CdMgO2 (R3m, No. 160) by DFT-PBEsol -> compression modulus 107 GPa
Pd9AlMn2 (P-3m1, No. 164) by BEEF-vdW -> electronic density of states near the Fermi level (within about 0.4 eV) 0.832 states/eV per atom, spin polarisation near the Fermi level -3.64 %, largest local spin magnetic moment μ_spin 4.008 μB, ΔH_mix relative to MnPd3 (Pm-3m) and AlPd3 (Pm-3m) 0.123 meV per atom
Si3C2 (Cm), +1.6% biaxial strain in the (001) plane, other dimensions held by DFT (LDA) -> electronic density of states near the Fermi level (within about 0.2 eV) 0.164 states/eV per atom
Zn2Y2Cu2As3P (Cm), +2% biaxial strain in the (001) plane by DFT-r2SCAN -> average volume per atom 19.4 Å3/atom
InGaAsSb (P3m1, No. 156) by DFT-PBEsol (remark: without LO-TO splitting) -> maximum zone-center phonon frequency (no LO-TO splitting) 250 cm^-1
Ti2Sr2Ba2Te3Se5 (P1, No. 1) by DFT-PBEsol -> θ_D from the mean sound velocity 157.1 K
MoSTe (R3m), +2% biaxial strain in the (0001) plane by r2SCAN+D3(BJ) -> average volume per atom 21.7 Å3/atom
Zn2Au8ScHf (P-1, No. 2), under 1.5 GPa pressure by MACE-MPA-0 (machine-learned potential) -> lowest zone-center optical phonon frequency (negative if imaginary) 41.57 cm^-1